P-type carriers in chalcopyrite AgInSe2 was studied in HSE06 + spin-orbit coupling, where its thermopower S with 1e+18 carriers/cm³ at 600 K equals 578 uV/K, its thermopower S with 1e+19 carriers/cm³ at 600 K equals 384 uV/K, its thermopower S with 1e+20 carriers/cm³ at 600 K equals 213 uV/K and its thermopower S with 1e+21 carriers/cm³ at 600 K equals 95 uV/K.

Within r2SCAN + spin-orbit coupling, negative charge carriers (e⁻) in RbSb2 in C2/m (remark: The undoped crystal's own electrons and holes change the coefficient by 10 μV/K or more up to 10¹⁸ per cm³ at 600 K and up to 10¹⁹ at 900 K, and the second set's often at heavier doping and lower temperature too. Those values hang on the gap, and on giving electrons and holes the same relaxation time. r2SCAN usually makes a gap too narrow. HSE06 gives these bands a gap of 0.83 eV) is found to have a thermopower S with 1e+18 carriers/cm³ at 600 K of -590 uV/K, a thermopower S with 1e+19 carriers/cm³ at 600 K of -419 uV/K, a thermopower S with 1e+20 carriers/cm³ at 600 K of -238 uV/K and a thermopower S with 1e+21 carriers/cm³ at 600 K of -100 uV/K.

P-type carriers in Ba4PtO6 in R-3c was studied in HSE06 + spin-orbit coupling, where its thermopower S with 1e+18 carriers/cm³ at 600 K equals 690 uV/K, its thermopower S with 1e+19 carriers/cm³ at 600 K equals 492 uV/K, its thermopower S with 1e+20 carriers/cm³ at 600 K equals 297 uV/K and its thermopower S with 1e+21 carriers/cm³ at 600 K equals 120 uV/K.

Negative charge carriers (e⁻) in 3R-YCuO2 was studied in r2SCAN + spin-orbit coupling, where its thermopower S with 1e+18 carriers/cm³ at 600 K equals -654 uV/K, its thermopower S with 1e+19 carriers/cm³ at 600 K equals -456 uV/K, its thermopower S with 1e+20 carriers/cm³ at 600 K equals -264 uV/K and its thermopower S with 1e+21 carriers/cm³ at 600 K equals -108 uV/K.

P-type carriers in BPS4 in I222 was studied in r2SCAN + spin-orbit coupling, where its thermopower S with 1e+18 carriers/cm³ at 600 K equals 721 uV/K, its thermopower S with 1e+19 carriers/cm³ at 600 K equals 522 uV/K, its thermopower S with 1e+20 carriers/cm³ at 600 K equals 325 uV/K and its thermopower S with 1e+21 carriers/cm³ at 600 K equals 136 uV/K.

Negative charge carriers (e⁻) in calcium-intercalated graphite (CaC6) was studied in r2SCAN + spin-orbit coupling (remark: The undoped crystal's own electrons and holes change the coefficient by 10 μV/K or more up to 10²⁰ per cm³ at 300 K, up to 10²¹ at 600 K and up to 10²¹ at 900 K, and the second set's often at heavier doping and lower temperature too. Those values hang on the overlap, and on giving electrons and holes the same relaxation time. r2SCAN can close a real gap. HSE06 gives these bands no gap), where its thermopower S with 1e+18 carriers/cm³ at 600 K equals -3 uV/K, its thermopower S with 1e+19 carriers/cm³ at 600 K equals -3 uV/K, its thermopower S with 1e+20 carriers/cm³ at 600 K equals -3 uV/K and its thermopower S with 1e+21 carriers/cm³ at 600 K equals -3 uV/K.

Within HSE06 + spin-orbit coupling, p-type carriers in LiBaPO4 in P31c is found to have a thermopower S with 1e+18 carriers/cm³ at 600 K of 772 uV/K, a thermopower S with 1e+19 carriers/cm³ at 600 K of 574 uV/K, a thermopower S with 1e+20 carriers/cm³ at 600 K of 377 uV/K and a thermopower S with 1e+21 carriers/cm³ at 600 K of 189 uV/K.

Within HSE06 + spin-orbit coupling, p-type carriers in orthorhombic Cd2SnO4 is found to have a thermopower S with 1e+18 carriers/cm³ at 600 K of 802 uV/K, a thermopower S with 1e+19 carriers/cm³ at 600 K of 604 uV/K, a thermopower S with 1e+20 carriers/cm³ at 600 K of 406 uV/K and a thermopower S with 1e+21 carriers/cm³ at 600 K of 210 uV/K.